Calculated properties

- TS of H₃O⁺-assisted aqueous acid hydrolysis of the Ga–O bond in the GaCl₂(H₂O)–OGa(OH)₂(H₂O) cluster model of Ga₂O₃, 3 further explicit waters, etchant at 1 mol/L, hydrolysis; at this point: Ga-O breaks: ωB97M-V/SMD//B3LYP-D4 Wiberg index of the scissile Ga–O bond to the leaving group 0.06, IAO charge on the central Ga atom 1.06 e, IAO charge q(O) of the leaving atom -0.85 e